| Crystal | Symmetry | Case | Method | Remark | Result |
|---|---|---|---|---|---|
| Ti2GaAl | Pmm2 | +3% uniaxial strain along [100], other dimensions held | LDA | - | average distance from each atom to its closest neighbor 2.754 Å; minimum first-shell coordination distance d_min of Ti 2.746 Å; distance from titanium to the furthest atom in its first coordination sphere 2.845 Å |
| Li2PbO3 | Cmc21 | on the lattice of Li2GeO3 | PBEsol | - | average distance from each atom to its closest neighbor 1.859 Å; average of the 4 shortest interatomic distances from the Pb site 2.068 Å |
| PtPdGeSi | Pmc21 | at the lattice parameters of PtNiGeSi | PBEsol | - | average distance from each atom to its closest neighbor 2.393 Å; average of the 10 shortest interatomic distances from the Pd site 2.597 Å |
| copper(I) gallium oxide | Pna21 | (100) in-plane biaxial strain of -1.5%, no out-of-plane cell relaxation | PBEsol | - | average distance from each atom to its closest neighbor 1.870 Å; minimum first-shell coordination distance d_min of O 1.847 Å; distance from oxygen to the furthest atom in its first coordination sphere 1.944 Å |
| InAlPAs | P3m1 | at the lattice parameters of InGaPAs | PBE | - | average distance from each atom to its closest neighbor 2.496 Å; average of the 4 shortest interatomic distances from the Al site 2.482 Å |
| hafnium titanate | I-4m2 | [110]–[001] shear strain: +1.5% | PBE | doubtful: the cells may differ in a second way, such as a distortion that only some of them made, so their differences needn't come from the stated change | average distance from each atom to its closest neighbor 1.949 Å; minimum first-shell coordination distance d_min of O 1.893 Å |
| Al8PAs7 | Pm | at the lattice parameters of Ga8PAs7 | PBE | - | average distance from each atom to its closest neighbor 2.462 Å; average of the 4 shortest interatomic distances from the Al site 2.475 Å |
| AuBe5-type ZrNi5 | F-43m | -2.4% biaxial strain in the (111) plane, other dimensions held | PBE | - | average distance from each atom to its closest neighbor 2.442 Å; minimum first-shell coordination distance d_min of Ni 2.297 Å; distance from nickel to the furthest atom in its first coordination sphere 2.898 Å |
| cobalt(II) tantalate | C2/m | (001) in-plane biaxial strain of -2.4%, no out-of-plane cell relaxation | PBEsol | - | average distance from each atom to its closest neighbor 1.870 Å; minimum first-shell coordination distance d_min of Ta 1.826 Å; distance from tantalum to the furthest atom in its first coordination sphere 2.284 Å |
| SnGeSi14 | P-42m | -4.5% uniaxial strain along [100], other dimensions held | PBEsol | - | average distance from each atom to its closest neighbor 2.339 Å; minimum first-shell coordination distance d_min of Ge 2.350 Å; distance from germanium to the furthest atom in its first coordination sphere 2.350 Å |
| strontium dichloride | Pnnm | at the lattice parameters of CaCl2 | r²SCAN | - | average distance from each atom to its closest neighbor 2.799 Å; average of the 6 shortest interatomic distances from the Sr site 2.800 Å |
| ruthenium iridium niobium oxide RuIr2NbO8 | Imm2 | [100]–[010] shear strain: +4.5% | PBEsol | - | average distance from each atom to its closest neighbor 1.972 Å; minimum first-shell coordination distance d_min of O 1.941 Å; distance from oxygen to the furthest atom in its first coordination sphere 2.059 Å |